First-principles data

According to r2SCAN+rVV10, SbTe₂ in Cmce has a bulk elastic modulus of 42 GPa.
At the r2SCAN level, BaNiRhCu in R3m shows a bulk elastic modulus of 78 GPa.
According to r2SCAN, strontium lanthanum tantalum oxide (Sr₂LaTa₃O₁₁) in Immm has a bulk elastic modulus of 134 GPa.
According to r2SCAN, VMoRh in P4/nmm has a bulk elastic modulus of 236 GPa.
According to r2SCAN, stannite Cu₂CdGeSe₄ in I-42m has a bulk elastic modulus of 64 GPa.
According to r2SCAN, Mg₅Ag₄Bi intermetallic in P4/mmm has a bulk elastic modulus of 62 GPa.
According to r2SCAN+rVV10, As₁₀Te₃ in R-3m has a bulk elastic modulus of 41 GPa.
At the r2SCAN+rVV10 level, CdAs2 in Pna21 shows a bulk elastic modulus of 53 GPa.